Calculated properties

According to LAK on r2SCAN geometries, an In atom (neighbours O at 2.14, 2.16, 2.17, 2.21, 2.24 and 2.33 Å; nearest metal Zn at 3.15 Å; 2.84 Å from the defect) at interstitial H (charge 0; as H on metal; nearest metals Zn at 1.8 Å, Ga at 2.6 Å, Zn at 2.8 Å, In at 2.8 Å and In at 3.1 Å) in amorphous InGaZnO_x (In/Ga/Zn molar ratio 4/2/3) (remark: a learned potential made the glass; the structure isn't a minimum in HSE06; the isotropic part lacks core polarization; this form is never the stable one in HSE06) has an isotropic ¹¹⁵In hyperfine coupling of -50.7 MHz, a principal ¹¹⁵In hyperfine value (smallest in size) of -49.3 MHz, a principal ¹¹⁵In hyperfine value (middle in size) of -51.0 MHz and a principal ¹¹⁵In hyperfine value (largest in size) of -52.0 MHz.

At the r2SCAN+rVV10 level, Si on Mo's site in 2H-MoS2 [P63/mmc] (remark: this charge state isn't settled) shows a Bader charge of the Si atom (defect charge 0) of 2.35 e.

At the r2SCAN+rVV10 level, the removal of one surface atom as YCl3(g) on hydroxylated bixbyite Y2O3(111) with a bridging OH coverage of 3.1 per nm², in which 2.1 OH per nm² have been replaced by Cl (1.94 nm² supercell) (remark: not checked against measurements; an upper bound) shows a removal energy (at the easiest site found, with any ligands taken from the surface) of 12.08 eV.

At the HSE06//r2SCAN+rVV10 level, the reaction NH2(surface) + 1/2 F2(g) → F(surface) + 1/2 N2(g) + H2(g) on NH2/NH3-terminated AlN(0001) (3:1, one ligand on every top Al) after NH2-to-F exchange at 6.0 sites/nm² (1.00 nm² supercell) (remark: not checked against measurements; the polar slab has an unscreened field) shows a mean reaction energy (from zero up to this coverage) of -3.38 eV.

According to PBEsol, the band of the antisymmetric N-H stretch of weakly hydrogen-bonded NH2 bonded to Si (4 modes per cell) at the reacting site before the step N-MoF5* + N2H4 → N-MoF4(NHNH2)* + HF (earlier: MoF6 binds at N-H and loses F as HF; one surface proton had also moved) on β-Si3N4(0001) functionalized with NH2 at 6.0/nm² and NH at 6.0/nm² (1.5 nm² surface cell) (remark: not checked against measurements) has an infrared intensity (per cell, field normal to the surface) of 30 km/mol.

At the RPBE on PBEsol geometries level, interstitial F at the ⟨100⟩ edge dislocation in Mo [Im-3m] (slip vector ⟨100⟩ on (011), line sense along ⟨011⟩, one defect per 8.9 Å of dislocation length) (remark: the same calculation in r2SCAN missed its lab check in other metals) shows a binding energy to the dislocation (positive if they attract) of 3.93 eV.

At the LC-ωPBE level, a Ga dangling bond (two As and one O neighbours) near the interface of Al2O3 on Ga-terminated GaAs(001) (0.8 Å into the GaAs from interface 1, the upper cation-terminated (001) face of GaAs against Al2O3, total charge 0, reaction: Ga• + H2O → Ga-OH + H) (remark: one path at one site in one model; the released atom ends up bonded, not free; an end point may not be fully relaxed; more than one step, with one saddle converged; not checked against measurements) shows an energy of the transition state relative to the neutral dangling bond alone and H2O in the gas of 0.44 eV.

At the r2SCAN level, aluminum-site yttrium neighboring hydrogen at an interstitial site in corundum (Al2O3) (charge -1, C3 symmetry, local vibrational mode: the highest of 2, an asymmetric Al-H-Y stretch) (remark: rough, as the stretch pulls hard on its neighbours) shows a harmonic wavenumber of 2470 cm-1 and a harmonic wavenumber (D in place of the defect's H) of 1758 cm-1.

At the PBE0-D3(BJ) level, the gas-phase reaction Hf(iPr)(OMe)3 → Hf(OMe)3 + iPr shows a Hf-C distance to the leaving ligand in the reactant of 2.228 Å, a total Wiberg-Mayer bond order to the leaving ligand of 0.79, a relaxed force constant of the bond that breaks of 183 N/m, a Bader charge on the leaving ligand in the reactant of -0.55 e and an electronic dissociation energy to unrelaxed fragments of 321 kJ/mol.

At the ωB97X-D3(BJ) level, the product complex of the gas-phase abstraction WF6 + CH3 → WF5 + CH3F (doublet) shows an entropy at 298 K and 1 bar relative to the separated reactants of -93.1 J/(mol K), a total Hirshfeld charge on the first reactant's atoms of -0.26 e and a net spin population on the first reactant's atoms of 1.00.

At the ωB97M-V//PBE0-D3(BJ) level, the gas-phase reaction NbI4 → NbI3 + I (remark: not checked against measurements; unsure, as CCSD(T) disagrees) shows a bond dissociation enthalpy at 298 K of 246.5 kJ/mol, a Gibbs energy of reaction at 298 K and 1 bar of 202 kJ/mol, a Gibbs energy of reaction at 500 K and 1 bar of 170 kJ/mol and a Gibbs energy of reaction at 700 K and 1 bar of 138 kJ/mol.

According to HISS, complex of one oxygen vacancy and 2 hydrogen atoms near the a-SiO2/a-InGaZnO4 interface (d_int = 0.7 Å (in a-InGaZnO4, from interface #2)) (remark: one site in one model; a lower structure may be missing; the passivant doesn't stay bonded at the defect; includes a wider rearrangement of the stack; an unsure charge correction; its depth differs with its charge; not checked against measurements) has a passivation reaction energy (negative if exothermic) exchanging atoms with H2 molecules (Fermi level at mid-gap of amorphous InGaZnO4) of -3.74 eV.